First-principles data

Compound	Case	Functional	Result
first transition state (TS1) for HF2⁻ attack on Ge(OH)3-OGe(OH)3 (a cluster representing GeO2) leading to Ge–O bond rupture in water	3 further explicit waters, etchant at 1 mol/L, associative path; at this point: Ge-F forms	B3LYP-D4/C-PCM	germanium–oxygen separation along the bond to the leaving group 1.768 Å; magnitude of the imaginary vibrational frequency 112 cm⁻¹; length of the forming Ge–F bond 2.335 Å; ∠(incoming group···central atom–leaving group) 84 degrees
first intermediate in the aqueous cleavage of the Ge-O bond of Ge(OH)3-OGe(OH)3 (a cluster model of GeO2) by HF with H3O⁺	3 further explicit waters, etchant at 1 mol/L, its parts already together, associative path; at this point: adduct	B3LYP-D4/C-PCM	germanium–oxygen separation along the bond to the leaving group 1.801 Å; Ge–F distance to the incoming group 1.939 Å; ∠(new bond, bond to LG) 89 degrees
the first intermediate in the aqueous cleavage of the Ge-O bond of Ge(OH)2F-OSiH3 (a cluster model of SiGe's oxide) by HF with H3O⁺	3 further explicit waters, etchant at 1 mol/L, its parts already together, associative path; at this point: adduct	B3LYP-D4/C-PCM	germanium–oxygen separation along the bond to the leaving group 1.815 Å
gaseous GeO2	name: germanium dioxide	ωB97X-D3(BJ)	Ge(center)–O(ligand) distance 1.611 Å; angle O-Ge-O 180 degrees
first transition state in the aqueous cleavage of the Ge-O bond of Ge(OH)2F-OSiH3 (a cluster model of SiGe's oxide) by water	3 further explicit waters, in pure water, associative path; at this point: Ge-O forms	B3LYP-D4/C-PCM	germanium–oxygen separation along the bond to the leaving group 1.750 Å; magnitude of the imaginary vibrational frequency 44 cm⁻¹; length of the forming Ge–O bond 3.222 Å; ∠(incoming group···central atom–leaving group) 75 degrees
third transition state in the aqueous cleavage of the Ge-O bond of Ge(OH)3-OGe(OH)3 (a cluster model of GeO2) by two HF	3 further explicit waters, etchant at 1 mol/L, its parts already together, associative path; at this point: Ge-O breaks	B3LYP-D4/C-PCM	germanium–oxygen separation along the bond to the leaving group 2.634 Å; magnitude of the imaginary vibrational frequency 58 cm⁻¹
the second transition state in the aqueous cleavage of the Ge-O bond of Ge(OH)F2-OGe(OH)3 (a cluster model of GeO2) by acid hydrolysis with H3O⁺	3 further explicit waters, etchant at 1 mol/L, associative path; at this point: Ge-O forms	B3LYP-D4/C-PCM	germanium–oxygen separation along the bond to the leaving group 1.802 Å; magnitude of the imaginary vibrational frequency 61 cm⁻¹; length of the forming Ge–O bond 2.527 Å; ∠(incoming group···central atom–leaving group) 77 degrees
second intermediate in the cleavage of the Ge–O bond of the GeO2 cluster model GeCl3-OGeH3 by HF2⁻ in aqueous solution	3 further explicit waters, etchant at 1 mol/L, associative path; at this point: adduct	B3LYP-D4/C-PCM	germanium–oxygen separation along the bond to the leaving group 1.876 Å; Ge–F distance to the incoming group 1.865 Å; ∠(new bond, bond to LG) 88 degrees
the second transition state in the aqueous cleavage of the Ge-O bond of GeCl2(OH)-OGeH3 (a cluster model of GeO2) by F⁻	3 further explicit waters, etchant at 1 mol/L, associative path; at this point: Ge-O forms	B3LYP-D4/C-PCM	germanium–oxygen separation along the bond to the leaving group 1.804 Å; magnitude of the imaginary vibrational frequency 73 cm⁻¹; length of the forming Ge–O bond 2.773 Å; ∠(incoming group···central atom–leaving group) 76 degrees
second intermediate in the aqueous cleavage of the Ge-O bond of GeCl(OH)2-OGeH3 (a cluster model of GeO2) by HF with H3O⁺	3 further explicit waters, etchant at 1 mol/L, its parts already together, associative path; at this point: adduct	B3LYP-D4/C-PCM	germanium–oxygen separation along the bond to the leaving group 1.954 Å; Ge–F distance to the incoming group 1.833 Å; ∠(new bond, bond to LG) 176 degrees
third intermediate in the aqueous cleavage of the Ge-O bond of GeF3-OGe(OH)3 (a cluster model of GeO2) by HCl	3 further explicit waters, etchant at 1 mol/L, its parts already together, associative path; at this point: adduct	B3LYP-D4/C-PCM	germanium–oxygen separation along the bond to the leaving group 1.975 Å; Ge–Cl distance to the incoming group 2.242 Å; ∠(new bond, bond to LG) 92 degrees
the first intermediate in the aqueous cleavage of the Ge-O bond of GeCl2(OH)-OGeH3 (a cluster model of GeO2) by HF2⁻	3 further explicit waters, etchant at 1 mol/L, associative path; at this point: adduct	B3LYP-D4/C-PCM	germanium–oxygen separation along the bond to the leaving group 1.781 Å; Ge–F distance to the incoming group 1.854 Å; ∠(new bond, bond to LG) 90 degrees